DFT results

formula, symmetry, theory, magnetic moment [μB/atom]
YSc₂Rh₃Ni₆, #12, DFT (PBEsol), 0.17